Calculated properties

Q: What does r²SCAN+rVV10//rev-vdW-DF2 give for PFO* → PO* + F* on Pt(111) (remark: not checked against measurements)?
A: The reaction energy (each species adsorbed separately) is 0.89 eV.

Q: What does rev-vdW-DF2 give for splitting of chemisorbed CH₃N(CH₃)CH₂CH₂NCH₂ into adsorbed CH₃N(CH₃)CH₂CH₂NCH and a hydrogen adatom on Al-terminated Ni₂Al₃(101̄1) (remark: not checked against measurements)?
A: The reaction energy (each species adsorbed separately) is -0.22 eV.

Q: What does optB88-vdW//rev-vdW-DF2 give for CH₂CH* → C₂H₂* + H* on Ir(100) (remark: not checked against measurements)?
A: The reaction energy (each species adsorbed separately) is -0.77 eV.

Task: estimate the rev-vdW-DF2//r²SCAN+rVV10 result for the etch step (*Ge)2(*GeH)GeBr + HBr(g) → (*Ge)(*GeH)GeBr2 + *GeH (HBr breaking the Ge-Ge back bond) on Ge(100)(2×1) with two H atoms per dimer (one on each Ge) (supercell cross-section 1.28 nm²) (remark: not checked against measurements).
Answer: reaction energy (from the separated reactants to the product) 0.04 eV

Task: estimate the r²SCAN+rVV10//rev-vdW-DF2 result for AlCl₃* → AlCl₂* + Cl* on D0₂₃-ZrAl₃(110), Al-terminated (remark: this method puts whole depositions too far uphill).
Answer: reaction energy (each species adsorbed separately) 0.03 eV

Q: What does rev-vdW-DF2 give for the reaction Rh(CH2CHCHCH2)(Cp)* + O* → Rh(Cp)* + CH2CHCH(CH2)O* on Rh(100) (remark: this method puts whole depositions too far uphill; an adsorbate's ring lies on the surface, and has nearly left its metal)?
A: The reaction energy (each species adsorbed separately) is 0.31 eV.

Task: estimate the rev-vdW-DF2 result for the step N₂O* → N₂* + O* on DMPD-precovered Ru(0001) (1.3 DMPD/nm²) (1.59 nm² cell, dmpd: 2,4-dimethylpentadienyl) (remark: not checked against measurements).
Answer: reaction energy (each species adsorbed separately) -2.53 eV

Task: estimate the r²SCAN+rVV10 result for the etch step (*NH)2(*O)Si(OH) + HF(g) + HF(g) → (*NH)2SiF(OH) + *OH + HF(g) (HF breaking the Si-O back bond, with a second HF as the proton's relay) on amorphous Si2N2O with 1.7 NH2, 3.4 OH and 3.4 NH per nm² (at the Si that starts bonded to O at 1.62, O at 1.66, N at 1.70 and N at 1.73 Å, whose 1.66 Å bond breaks, 1.18 nm² cell) (remark: not checked against measurements; its edge-sharing tetrahedra may be unusually reactive; one patch of a glass that a learned potential made; one site of one small amorphous model; the surface is metastable, as it has a lower form).
Answer: reaction energy (from the separated reactants to the separated products) -0.79 eV, reaction energy (from the separated reactants to the adsorbed products, before desorption) -1.17 eV and desorption energy of the gaseous product 0.38 eV

Q: What does r²SCAN+rVV10//rev-vdW-DF2 give for the step NH₃* + I* → NH₂* + HI* on Mo(110) with a preadsorbed I coverage of 6.2 nm⁻² (cell cross-section 1.12 nm^2) (remark: not checked against measurements)?
A: The reaction energy (each species adsorbed separately) is 1.70 eV.

Q: What does optB88-vdW//rev-vdW-DF2 give for the reaction TiCpCl* → Ti(Cp)* + Cl* on Si/Ti-terminated C54-TiSi2(131) (axes a < b < c) (remark: this method puts whole depositions too far uphill)?
A: The reaction energy (each species adsorbed separately) is 0.76 eV.

Task: estimate the RPBE//r²SCAN+rVV10 result for the reaction C5H5* → C5H4* + H* (ligand's decomposition on a metal; following CpH → C5H5* + H) on clean Ta(110) (periodic surface cell, 1.23 nm²) (remark: not checked against measurements).
Answer: reaction energy -0.36 eV and reaction energy (to the product, at the best site found) -0.65 eV

Task: estimate the rev-vdW-DF2 result for the reaction Hf(HN(CH3)2)(N(CH3)2)(NH2)* → Hf(N(CH3)2)(NH2)* + HN(CH3)2* on Hf/N-terminated HfN(100) (remark: this method puts whole depositions too far uphill).
Answer: reaction energy (each species adsorbed separately) -0.14 eV

Q: What does optB88-vdW//rev-vdW-DF2 give for the reaction MoF5* + SiCl3* → MoF4* + SiCl3F* on Mo/Si-terminated tetragonal MoSi2(110) (remark: this method puts whole depositions too far uphill)?
A: The reaction energy (each species adsorbed separately) is -1.02 eV.

Q: What does RPBE//rev-vdW-DF2 give for the surface step Cu(CF₂C(O)CHC(CF₃)O)* → Cu* + CF₂C(O)CHC(CF₃)O* on the Al/Cu-terminated η2-CuAl(001) surface (axes b < c < a) (remark: this method puts whole depositions too far uphill)?
A: The reaction energy (each species adsorbed separately) is -0.40 eV.

Q: What does HSE06-D3(BJ)//r²SCAN+rVV10 give for the etch step (*N)ZrF3 + HCl(g) → *NH + ZrClF3(g) (HCl breaking the last Zr-N back bond; once the site has reacted with 2 HF; Zr in place of the reacting Si atom; the site also has a dative bond to *NH2) on (0001) surface of β-Si₃N₄ terminated by NH₂ (6.0 nm⁻²) and NH (6.0 nm⁻²) (supercell cross-section 1.50 nm²) (remark: not checked against measurements)?
A: The reaction energy (from the separated reactants to the separated products) is 0.69 eV.

Q: What does r²SCAN+rVV10//rev-vdW-DF2 give for hydrogen transfer from adsorbed CH₃CCHC to the Si-terminated HfSi(210) surface (b < c < a setting) to form adsorbed CH₂CCHC (remark: not checked against measurements)?
A: The reaction energy (each species adsorbed separately) is 0.40 eV.